{"formula": "decomposition of surface-bound C₂H₅ to surface-bound CH₃CH and hydrogen adatom on Ru(101̄1)", "xc": "r²SCAN+rVV10//rev-vdW-DF2", "remark": "the same calculation in rev-vdW-DF2 missed its lab check", "activation energy from the adsorbed reactant [eV]": 0.27}
{"formula": "InGaZnO₄ in a low-density amorphous state at 4.75 g/cm³", "case": "O atom (bonded to 2 Ga and 1 Zn; 2.87 Å from the defect) at an O vacancy holding one H (charge +1; as H on metal; the missing O was bonded to 2 In, 1 Ga and 1 Zn; nearest metals Ga at 2.0 Å, In at 2.0 Å, In at 2.5 Å, Zn at 2.8 Å and Zn at 3.5 Å)", "xc": "LAK on r²SCAN geometries", "remark": "such values missed their lab check; a learned potential made the glass", "nuclear quadrupole coupling constant C_Q of ¹⁷O [MHz]": 4.63}
{"formula": "a-HfO₂ (6.7 OH/nm²)", "case": "reaction O-H* + HfI4 → O-HfI3* + HI at a full inhibitor layer of trimethoxy(propyl)silane (bound by Si(nPr)(OMe)3 + H* → SiC5H13O2* + CH4O; 2.5 per nm²), cell footprint 1.19 nm², gas pressure set to 10 Pa", "xc": "transition-state theory on optB88-vdW//r²SCAN+rVV10", "remark": "not checked against measurements; an unconfirmed saddle; one patch of a glass that a learned potential made; the separated products may be too high; with estimated vibrations", "log₁₀ of the net reaction rate per surface site (s⁻¹) at 150 °C, side reactions ignored": -6.8, "log₁₀ of the net reaction rate per surface site (s⁻¹) at 250 °C, side reactions ignored": -5.9, "log₁₀ of the net reaction rate per surface site (s⁻¹) at 350 °C, side reactions ignored": -5.2}
{"formula": "bare (111)-oriented rhodium surface", "case": "O atom (bonded to O, and to 2 Rh of the surface) of intact adsorbed O2, θ = 1.01 nm⁻²", "xc": "r²SCAN ΔSCF on r²SCAN+rVV10 geometries", "remark": "not checked against measurements", "O 1s chemical shift from oxygen bonded to 2 H in the free H₂O molecule, vacuum-referenced by adding the adsorbate-free surface's work function [eV]": -3.56, "O 1s BE shift due to initial-state effects, relative to O with bonds to 2 H in H₂O vapor, with the adsorbate-free surface's WF added [eV]": 2.96, "core-hole relaxation component of the oxygen 1s binding energy shift relative to O bonded to 2 H in an isolated H₂O molecule, vacuum-aligned by adding the work function of the adsorbate-free slab [eV]": -6.52}